First-principles data

cubic C (carbon) (Fd$\bar{3}$m, #227), substitutional palladium, charge -2, spin 1, about C3v symmetry, nucleus: C with 4 C at 1.47 to 1.56 Å, 2.66 Å from the atom with the most spin, mean of 3 alike
functional: HSE06 hybrid DFT
smallest-magnitude principal value of the ¹³C hyperfine tensor: -5.37 MHz
principal ¹³C hyperfine coupling constant of intermediate magnitude: -6.53 MHz
¹³C hyperfine principal value A$_{zz}$ (largest in magnitude): -6.94 MHz
core polarisation term of the ¹³C isotropic HFCC: 0.86 MHz

4H-silicon carbide (P6$_3$mc, #186), chlorine substitutional on carbon adjacent to a gallium substitutional on silicon, 4H polytype, charge -1, spin 1/2, on the hexagonal site of C and the hexagonal site of Si, about C1 symmetry, nucleus: C with 4 Si at 1.87 to 1.90 Å, 4.38 Å from the atom with the most spin
functional: HSE06 hybrid DFT
smallest-magnitude principal value of the ¹³C hyperfine tensor: 22.1 MHz
principal ¹³C hyperfine coupling constant of intermediate magnitude: 22.1 MHz
¹³C hyperfine principal value A$_{zz}$ (largest in magnitude): 26.2 MHz
core polarisation term of the ¹³C isotropic HFCC: -0.89 MHz